Computed values

* short-circuited Al(111)/wurtzite GaN(0001)/Al(111) capacitor, 8 cation planes thick, fcc Al strained to fit the film, single domain: PBEsol on r2SCAN+rVV10 geometries (remark: not checked against measurements; an electrode reconstructed; an interface reacted; sensitive to the k-mesh) out-of-plane electric field in the film (negative if it opposes the polarization) 0.8 MV/cm
* wurtzite polymorph of Al0.75Sc0.25N with P substituting for 8.33 of every 100 anions, unstressed, one Al36Sc12P4N44 SQS, +P to −P along the lowest unconstrained path located, 48 f.u. switched: HSE06 on r2SCAN+rVV10 geometries calculated band gap (at the transition state) 2.76 eV
* low-density amorphous structure of InGaZnO4 at 5.24 grams per cubic centimetre, O atom (bonded to 1 Ga and 2 Zn; 2.94 Å from the defect) at an O vacancy holding one H (charge +1; as H on metal; the missing O was bonded to 2 Ga and 1 Zn; nearest metals Ga at 1.8 Å, Ga at 1.9 Å, Zn at 2.6 Å, Zn at 3.0 Å and Zn at 3.2 Å): LAK on r2SCAN geometries (remark: such values missed their lab check; a learned potential made the glass) quadrupole coupling C_Q of ¹⁷O 3.29 MHz
* amorphous ternary oxide containing indium and zinc in a mole ratio of 1 to 5, metal atom (of those within 4 Å) whose 1s level changes most at an O vacancy (charge +2): LAK ΔSCF on r2SCAN geometries (remark: not checked against measurements; a learned potential made the glass; without the cell's charged background, about 0.2 eV higher per unit of positive charge; some sites include a lasting rearrangement of the glass) core-level Zn 2p binding-energy shift (relative to its element's mean in the defect-free film, mean over 7 sites where that is Zn) 0.53 eV, core-level Zn 2p binding-energy shift (relative to its element's mean in the defect-free film, lowest of 7 sites where that is Zn) -0.08 eV, core-level Zn 2p binding-energy shift (relative to its element's mean in the defect-free film, highest of 7 sites where that is Zn) 0.89 eV
* gallium–oxygen bond rupture by the combined action of HF and H3O⁺ in water for the Ga(OH)2(H2O)–OSi(OH)3 cluster representing gallium silicate, pathway with the new ligand coordinating to the metal first, 3 additional explicit waters, preformed etchant complex at 1 mol/L: ωB97M-V/SMD//B3LYP-D4 (remark: this method missed its lab check; the change with temperature is unreliable; the metal has fewer neighbors than in many solids, so may react far more easily than its film; the metal may hold too few waters; ωB97M-V's barriers on metals are below measured ones; forms with a further bridge, which can be much lower, were left out) Gibbs energy barrier at 80 °C (largest rise from the reactants or any minimum reached first) 40.0 kJ/mol, log10 of the Eyring rate per bond in s⁻¹ (80 °C, 1 mol/L of preassociated etchant) 6.9
* adsorbate-free wurtzite-type ZnO(10-10), surface Zn atom (bonded to 3 O, and to N of the adsorbate; 0.1 Å above the adsorbate-free surface's top heavy atom; one of 2 alike) beside the adsorbed product of the step Hf(NEtMe)4 → Hf(NEtMe)3* + NEtMe*, adsorption density 0.75 nm⁻²: r2SCAN ΔSCF on r2SCAN+rVV10 geometries (remark: its lab check passed, but had no case like this; the product may have lower forms) core-level Zn 2p3/2 binding-energy shift (relative to the substrate's own line) -0.05 eV, initial-state part of the Zn 2p3/2 shift (relative to the substrate's own line) 0.00 eV, final-state (screening) part of the Zn 2p3/2 shift (relative to the substrate's own line) -0.05 eV
* gas-phase protolysis MoH2Cp2 + HCl → MoH2CpCl + CpH: transition-state theory with Eckart tunneling on PW6B95-D3(BJ)//ωB97X-D3(BJ) (remark: the same calculation in ωB97M-V missed its lab check on rates) log10 of the rate constant in cm³ molecule⁻¹ s⁻¹ (100 °C, high-pressure limit) -28.9, log10 of the rate constant in cm³ molecule⁻¹ s⁻¹ (200 °C, high-pressure limit) -25.5, log10 of the rate constant in cm³ molecule⁻¹ s⁻¹ (300 °C, high-pressure limit) -23.3, log10 of the rate constant in cm³ molecule⁻¹ s⁻¹ (400 °C, high-pressure limit) -21.8
* gaseous FeH(CO), name: carbonylhydridoiron: binary-encounter-Bethe (BEB) theory on Hartree-Fock orbitals with an ωB97M-V threshold (remark: not checked against measurements; Hartree-Fock's electronic state may differ from DFT's) peak total electron-impact ionization cross section 6.25 Å², electron energy at the peak of the ionization cross section 87 eV
* Al,F-codoped monoclinic HfO2 (P21/c) with Al on 6.25% of cation sites and F on 3.12% of anion sites, zero pressure, one Hf30Al2O62F2 SQS: HSE mean static permittivity (at fixed strain) 17.0, lowest principal static permittivity (at fixed strain) 14.3, middle principal static permittivity (at fixed strain) 17.7, highest principal static permittivity (at fixed strain) 19.0
* atomic Cl adlayer on Rh(211), surface cell area 1.07 nm²: rev-vdW-DF2 (remark: the surface itself rearranges) work function (15.0 per nm²) 6.77 eV, mean Bader charge per adsorbate (15.0 per nm²) -0.28 e
* the aqueous cleavage of the Si-C bond of SiF3-CH3 (a cluster model of a low-k organosilicate) by HF, no further explicit waters, etchant at 1 mol/L, direct path with no adduct: LC-ωPBE-D3(BJ)/SMD//B3LYP-D4 (remark: this method missed its lab check) Gibbs energy of the reactant complex relative to the separated reactants (25 °C) 22.9 kJ/mol, Gibbs energy of the transition state relative to the separated reactants (Si-F forms, Si-C breaks and H transfer, 25 °C) 165.3 kJ/mol, Gibbs energy of the product complex relative to the separated reactants (25 °C) -63.9 kJ/mol
* gas-phase reaction HF + cyclo[CH2SiH2CH2SiH2] → CH3SiH2CH2SiH2F, second reactant: a molecular model of a carbosilane ring of two Si; surface modeled: a low-k organosilicate: ωB97M-V//ωB97X-D3(BJ) (remark: not checked against measurements) reaction enthalpy at 298 K -215.9 kJ/mol, Gibbs energy of reaction at 100 °C and 1 bar -175.8 kJ/mol, Gibbs energy of reaction at 200 °C and 1 bar -164.3 kJ/mol, Gibbs energy of reaction at 300 °C and 1 bar -152.6 kJ/mol, Gibbs energy of reaction at 400 °C and 1 bar -140.9 kJ/mol
* gas-phase reaction e + TiI4 → TiI3 + I⁺ + 2e: CCSD(T)//ωB97X-D3(BJ) (remark: not checked against measurements; some of this molecule's thresholds have a large triples correction; includes a large, rough spin-orbit shift) thermochemical threshold energy at 0 K 12.87 eV
* acid dissociation [PbCl(H2O)3]⁺ ⇌ [PbCl(OH)(H2O)2] + H⁺ in water: r2SCAN-D4/SMD//B3LYP-D4 with 12 explicit outer waters (remark: the same calculation in ωB97M-V/SMD missed its lab check; the method's mean absolute error on like measurements is 2.6 log units) pKa at 25 °C 7.6
* amorphous In-Ga-Zn-O (In:Ga:Zn = 5:1:6), In atom (with a share of the trapped electrons; neighbours O at 2.07, 2.11, 2.16 and 2.29 Å; nearest metal Zn at 2.69 Å; 2.02 Å from the defect) at an O vacancy (charge 0; the missing O was bonded to 2 In and 2 Zn; nearest metals Zn at 1.7 Å, In at 1.8 Å, In at 2.0 Å, Zn at 2.4 Å and Zn at 3.1 Å): r²SCAN (remark: not checked against measurements; a learned potential made the glass; with the core hole its sign may differ) initial-state In 1s binding-energy shift (relative to its element's mean in the defect-free film) 0.60 eV, initial-state In 1s binding-energy shift (relative to the same atom without the defect) 0.28 eV
* gas-phase silylation reaction AlF3 + SiH2Cl2 → Al(SiHCl2)F2 + HF: ωB97M-V//ωB97X-D3(BJ) (remark: not checked against measurements) reaction enthalpy at 298 K 176.6 kJ/mol, Gibbs energy of reaction at 100 °C and 1 bar 176.8 kJ/mol, Gibbs energy of reaction at 200 °C and 1 bar 177.5 kJ/mol, Gibbs energy of reaction at 300 °C and 1 bar 178.2 kJ/mol, Gibbs energy of reaction at 400 °C and 1 bar 179.0 kJ/mol
* Ru(0001), with a full layer of H in fcc hollows, O atom (bonded to O, and to Ru of the surface; one of 2 alike) of intact adsorbed O3, coverage 0.99 per nm²: RPBE ΔSCF on r2SCAN+rVV10 geometries (remark: not checked against measurements; at best metastable, as a reacted form is lower; a bond of the surface opens) core-level O 1s binding-energy shift (relative to O bonded to O in gaseous O3, after adding the adsorbate-free surface's work function) -6.30 eV
* ligand-exchange equilibrium [Zn(H2O)6]²⁺ + C2H8N2 ⇌ [Zn(C2H8N2)(H2O)4]²⁺ + 2 H2O in water, ligand, in any protonation state: ethylenediamine: PBE0-D3(BJ)/SMD//B3LYP-D4 with no outer waters (remark: the same calculation in ωB97M-V/SMD missed its lab check; the method's mean absolute error on like measurements is 8.8 log units) log10 of the binding constant at 25 °C 12.4
* Zr adatom on free-standing N-doped monovacancy graphene, with the 3 atoms around the C vacancy replaced by N: RPBE on r2SCAN+rVV10 geometries (remark: not checked against measurements; leaving the opening costs more) barrier to pass through the sheet from where it lands 1.71 eV
* polar orthorhombic (Pca21) HfO2 with Al on 6.25% of the cation sites and V on 6.25% of the cation sites, stress-free, one quasi-random Hf28Al2V2O64 cell: GGA-PBEsol mean static permittivity (at fixed strain) 29.7, static permittivity along the long axis a (at fixed strain) 21.5, static permittivity along b (at fixed strain) 32.2, static permittivity along the polar axis c (at fixed strain) 35.5
* Sb_Se point defect in suspended monolayer 2H-MoSe2: rev-vdW-DF2 most stable charge with Fermi level in mid gap -1 e
* Au [#225], As_Au at the unstable stacking fault along the 1/6[11-2] slip path on (111): PBEsol on r2SCAN geometries (remark: not checked against measurements) segregation energy (on the site nearest the fault plane, negative if bound) -0.042 eV
* H-terminated Si(111) with one H per top-layer Si atom, etch step (*Si)GeCl3 + H(g) → *Si• + GeHCl3(g) (H• breaking the last Ge-Si back bond, from the Ge side), 1.15 nm² surface cell: RPBE//r2SCAN+rVV10 (remark: not checked against measurements) adsorption energy before reaction (negative if bound) 0.06 eV, reaction energy (from the separated reactants to the separated products) -1.22 eV
* bare (101) surface of anatase TiO2, ordered monolayer of the sulfonic acid C12H26O3S (R-SO3H → RSO3* + H*, R = dodecyl, H* on a surface anion): optB88-vdW on rev-vdW-DF2 geometries (remark: this kind of calculation missed its lab check) packing density with the lowest energy per molecule (out of 2.58, 3.45 and 5.17) 2.58 molecules/nm²